RPBE run on a 3-atom Co cluster on bare RuO2(110), unreacted with the surface (remark: the same calculation in r2SCAN+rVV10 missed its lab check; rests on an intact structure that is metastable against reacting with the surface; the slab's magnetism may be an artefact) finished: energy of the heaped or upright form less the flat-lying form = 0.61 eV
transition-state theory on HSE06-D3(BJ)//r²SCAN+rVV10 with a CCSD(T) cluster correction run on α-cristobalite SiO2(101) with 4.9 single silanols per nm², reaction O-MoCl4* + Si2H6 → O-MoHCl3* + SiH2(SiH3)Cl (ligand swap with a co-reactant; following O-H* + MoCl5 → O-MoCl4* + HCl; the grafted Mo is bonded to one O of the surface), 1.63 nm² cell (remark: not checked against measurements) finished: log10 of the rate constant of crossing the barrier in s⁻¹ (from the adsorbed state, 300 °C) = 5.0, log10 of the rate constant of crossing the barrier in s⁻¹ (from the adsorbed state, 400 °C) = 5.9